Calculated properties

Calculations on Cr5F11 in Amm2 with r²SCAN+U yield a formation enthalpy of -2.73 eV/atom. Calculations on CoZrF6 in Pmmm with r²SCAN+U yield a formation enthalpy of -3.33 eV/atom. Calculations on Cs2CuP in Cmcm with GGA-PBE yield a formation enthalpy of -0.29 eV/atom. With r²SCAN, we obtain for LiThRhSn in F-43m a formation enthalpy of -0.75 eV/atom. With r²SCAN+rVV10, we obtain for Fr2ZrCdPo4 in C2 a formation enthalpy of -0.83 eV/atom. With GGA-PBE, we obtain for Na3CuO2 in Ibam (spin-unpolarized) a formation enthalpy of -1.10 eV/atom. Calculations on Ti2W4Ni3B6 in Immm with r²SCAN yield a formation enthalpy of -0.60 eV/atom. Calculations on KAg2VS4 in Ama2 with r²SCAN+rVV10 yield a formation enthalpy of -0.76 eV/atom. With r²SCAN, we obtain for Sc2Al3F15 in P-6m2 a formation enthalpy of -3.92 eV/atom. With r²SCAN, we obtain for TiNiBe in Pnma (spin-unpolarized) a formation enthalpy of -0.36 eV/atom. With r²SCAN, we obtain for YNiGa in P-62m a formation enthalpy of -0.63 eV/atom. With GGA-PBE, we obtain for GeO2 in I213 a formation enthalpy of -1.52 eV/atom. When GeO2 (amorphous) is measured, the formation enthalpy is -129.08 kcal/mol.